formula & space group & functional & compression modulus [GPa] \\
\hline
lithiophilite (lithium manganese phosphate) & - & r²SCAN+U & 92 \\
Ca₄N₂S & Pnma & DFT (r2SCAN) & 73 \\
Dy₂InTe & R3̄m & r²SCAN+rVV10 & 62 \\
SrNi₂V₂O₈ & I4₁cd & r²SCAN+U & 99 \\
ordered CaSe₀.₂S₀.₈ & I4/mmm & DFT (r2SCAN) & 59 \\
DyPt2In & P63/mmc & DFT (r2SCAN) & 137 \\
Ba₃Mo₂O₉ & R3̄c & DFT (r2SCAN) & 77 \\
Cu₂SiTeSe₂ & Imm2 & DFT (r2SCAN) & 67 \\
TiCu₃Al & Cmcm & DFT (r2SCAN) & 151 \\
InAlO3 & C2/m & DFT (r2SCAN) & 163 \\
Pr3Si2 & P4/mbm & DFT (r2SCAN) & 65 \\
Pd3Cu3Ga2 & P-4m2 & DFT (r2SCAN) & 167 \\